DFT results

[vdW-DF-cx] (10-10) Y2Zn6Ge3 surface (P-62m), d_slab = 6.5 Å: computed band gap = 0.00 eV
[hybrid DFT (HSE06)] Ba2Ga3Si (P-6m2), neutral Ba interstitial, 24-atom cell, from the pure elements (remark: doubtful: it includes the strain energy of another functional's geometry): defect formation energy = 2.74 eV
[HSE03] (110) La3NTeSe surface (P2_1/m), d_slab = 11.4 Å: work function = 2.60 eV
[DFT (PBEsol)] Fe3Ga, (10-10)-cut slab, roughly 13 angstroms thick: net moment = 1.55 μB/atom
[BEEF-vdW] Sc2IrAl (P4/mmm): volume = 18.1 Å³/atom
[r²SCAN+D3(BJ)] Cu2TeBr6 (R-3), ultrathin sheet, 2 ML: cleavage energy = 0.26 J/m2
[DFT (PBEsol)] (11-20) Sn4GeTe5 surface (R-3m), d_slab = 8.8 Å: surface energy = 0.32 J/m2
[DFT (r2SCAN)] Ti6PtNiSi8 (Pm), neutral vacant titanium site (site 6 of 6), supercell size: 32 atoms: density of states within about 0.4 eV of the Fermi level = 0.548 states/eV per atom
[DFT-LDA] Cs4H2FBr (Pmmm): mean electron mass = 0.63 m_e
[hybrid DFT (HSE06)] YBiNb2O8 (I-4): volume = 12.8 Å³/atom
[PBEsol+DMFT] (001) YMoO3 surface (Pnma), d_slab = 10.4 Å (remark: not the ground state): largest lasting moment of a d shell in the paramagnet = 2.641 μB, largest instantaneous moment of a d shell = 2.843 μB
[hybrid DFT (HSE06)] K2HSBr (P2_1/m), barium on the potassium site (7-fold site), 1 out of 12: computed widest gap near the Fermi level = 4.391 eV, computed gap between filled and empty levels = 0.000 eV